First-principles data

formula & case & theory & remark & relaxation contribution to the O 1s chemical shift with respect to the substrate peak [eV] \\
\hline
hydroxylated wz-ZnO(0001) (5.6 μ-OH nm⁻²) & surface O atom (bonded to 2 H and Zn; donating 2 H bonds to O; 0.5 Å above the adsorbate-free surface's top heavy atom) beside reacted SiHMe3 (split into C3H9Si (on O) and H (on Zn)), coverage 0.92 per nm² & r2SCAN ΔSCF on r2SCAN+rVV10 geometries & its lab check passed, but had no case like this; the slab has an unscreened polarization field; other products may be lower & 1.76 \\